Q: What does r2SCAN meta-GGA give for Sc2GaAl3 (Pmm2)?
A: The formation energy per atom is -0.55 eV atom⁻¹.

Task: estimate the MS-B86bl result for NiPd3Si8 (Pm-3m).
Answer: formation energy per atom -0.20 eV atom⁻¹

Q: What does DFT (PBEsol) give for CaZnHf2O6 (Imm2)?
A: The formation energy per atom is -2.97 eV atom⁻¹.

Q: What does DFT (PBEsol) give for RbKPtH2 (R3m)?
A: The formation energy per atom is -0.26 eV atom⁻¹.

Task: estimate the PET-OMat-S (machine-learned potential) result for Mn4Al3Ge (P4/mmm) (remark: doubtful: it relaxed to a cell whose proportions differ from the given one's by over 8%).
Answer: formation energy per atom -0.20 eV atom⁻¹

Q: What does RPA@r2SCAN give for HfCuP (P-6m2) (remark: doubtful: it includes the strain energy of another functional's geometry)?
A: The formation energy per atom is -0.71 eV atom⁻¹.

In the lab, ZnGeAs2 (I-42d) shows a formation enthalpy of -73.2 kJ/mol.
Q: What does HSE06 hybrid DFT give for ZnGeAs2 (R3m) (remark: doubtful: it includes the strain energy of another functional's geometry)?
A: The formation energy per atom is -0.16 eV atom⁻¹.

Task: estimate the DFT (PBEsol) result for Ta5Ru3 (P4/mmm).
Answer: formation energy per atom -0.26 eV atom⁻¹

Task: estimate the optPBE-vdW result for BaNi2Sn2O7 (I4/mmm) (remark: not the ground state).
Answer: formation energy per atom -1.67 eV atom⁻¹

Q: What does DFT (PBEsol) give for MgLa2Al (P4/mmm)?
A: The formation energy per atom is -0.22 eV atom⁻¹.

Experimentally, MgV2O6 (C2/m) has a formation enthalpy of -2208.3 kJ/mol, or -2.5431 eV/atom (298 K).
Task: estimate the HSE06 hybrid DFT result for MgV2O6 (C2/m) (remark: doubtful: it includes the strain energy of another functional's geometry).
Answer: formation energy per atom -2.53 eV atom⁻¹

Q: What does PET-MAD-S 1.6 (machine-learned potential) give for Cd2Hg2S3Te (Pm)?
A: The formation energy per atom is -0.48 eV atom⁻¹.

Q: What does DFT (PBEsol) give for LiInMn2Sn2 (Imma)?
A: The formation energy per atom is 0.06 eV atom⁻¹.

Q: What does r2SCAN meta-GGA give for In2Ga2Se3S (Pm)?
A: The formation energy per atom is -0.56 eV atom⁻¹.

Task: estimate the SCAN result for In4B2N4AsP (Cm) (remark: doubtful: it includes the strain energy of another functional's geometry).
Answer: formation energy per atom -0.19 eV atom⁻¹

Task: estimate the PET-OMat-S (machine-learned potential) result for ordered Ba0.75Sr0.25 (Fm-3m).
Answer: formation energy per atom 0.00 eV atom⁻¹

Q: What does DFT (PBEsol) give for VWO5 (Amm2)?
A: The formation energy per atom is -2.21 eV atom⁻¹.

Task: estimate the DFT-LDA result for ordered Mg0.5Cd0.5Te (Pmc21).
Answer: formation energy per atom -0.55 eV atom⁻¹

Q: What does r2SCAN meta-GGA give for KAgAlGaS4 (I-4)?
A: The formation energy per atom is -0.95 eV atom⁻¹.

Task: estimate the DFT (PBEsol) result for CdAlBiS (R3m).
Answer: formation energy per atom -0.29 eV atom⁻¹

Q: What does PET-OMat-S (machine-learned potential) give for B2Al2NAs3 (C2)?
A: The formation energy per atom is -0.20 eV atom⁻¹.

Task: estimate the PET-OMat-S (machine-learned potential) result for Al3SnCu2 (Fmm2).
Answer: formation energy per atom -0.04 eV atom⁻¹

Task: estimate the DFT (PBEsol) result for Nb2AlSb3 (P-4m2).
Answer: formation energy per atom -0.33 eV atom⁻¹

Q: What does PBEsol+SOC give for Pt2AgAu5 (I4/mmm) (remark: doubtful: it includes the strain energy of another functional's geometry)?
A: The formation energy per atom is 0.03 eV atom⁻¹.